Calculated properties

crystal; space group; system; method; remark; result
tetragonal Sc2CoNiGa10; P4/mmm, tetragonal; -; HISS; -; average DOS within approximately ±0.4 eV of the Fermi level 0.247 states/eV per atom
rhombohedral ScBiFe2O6; R3, rhombohedral; -; PBEsol; -; "average DOS within approximately ±0.4 eV of the Fermi level 0.479 states/eV per atom; spin polarisation near the Fermi level -92.37 %; largest local magnetic moment (spin contribution) 3.338 μB"
tetragonal Fe4Pt5Ni; P4/mmm, tetragonal; zinc incorporated on the iron sublattice (site 2 of 2), x_Zn = 12.5%; PBEsol; -; "average DOS within approximately ±0.4 eV of the Fermi level 0.970 states/eV per atom; spin polarisation near the Fermi level -31.20 %; net spin magnetization integrated over the cell 24.65 μB; largest local magnetic moment (spin contribution) 3.077 μB"
tetragonal Mg3TiRh4; P4/mmm, tetragonal; -; BEEF-vdW; -; average DOS within approximately ±0.4 eV of the Fermi level 0.415 states/eV per atom
rhombohedral Ta3W2Mo3; R-3m, rhombohedral; niobium incorporated on the tantalum sublattice, 1 out of 12; PBEsol; -; average DOS within approximately ±0.4 eV of the Fermi level 0.541 states/eV per atom
trigonal Ga4NP2As; P3m1, trigonal; -; HSE06; -; average DOS within approximately ±0.4 eV of the Fermi level 0.037 states/eV per atom
tetragonal Ba2NdCu2NbO8; P4/mmm, tetragonal; strontium incorporated on the barium sublattice, 1 out of 4; PBEsol; -; "average DOS within approximately ±0.4 eV of the Fermi level 0.491 states/eV per atom; spin polarisation near the Fermi level 73.52 %; net spin magnetization integrated over the cell 5.157 μB; largest local magnetic moment (spin contribution) 2.727 μB"
hexagonal Sc2Mn3Fe; P6_3/mmc, hexagonal; lutetium incorporated on the scandium sublattice, 1 out of 12; r2SCAN; doubtful; "average DOS within approximately ±0.4 eV of the Fermi level 0.859 states/eV per atom; spin polarisation near the Fermi level 1.34 %; net spin magnetization integrated over the cell 13.89 μB; largest local magnetic moment (spin contribution) 2.571 μB"
Zr2Ti3C5; R-3m; neutral Ti vacancy (site 2 of 2), 40-atom cell; r2SCAN; -; average DOS within approximately ±0.4 eV of the Fermi level 0.246 states/eV per atom
triclinic W2Re2SSe7; P1, triclinic; neutral fluorine interstitial, 24-atom supercell; mTASK; -; average DOS within approximately ±0.4 eV of the Fermi level 0.279 states/eV per atom
V2W; I4/mmm; -; HSEsol; -; average DOS within approximately ±0.4 eV of the Fermi level 0.954 states/eV per atom
Ti3Nb2CN4; I4mm; -; SOGGA; -; average DOS within approximately ±0.4 eV of the Fermi level 0.398 states/eV per atom